First-principles data

| Compound | Space group | System | Method | Remark | Emission peak if radiative (electron capture at charge +1) [eV] |
|---|---|---|---|---|---|
| Ga3AlP4 | P-43m | substitutional Ti on the Ga site (Ti_Ga), an ordered alloy | r2SCAN with HSE06 band edges | such peaks were too low in GaN; this method missed its lab check on levels | 1.24 |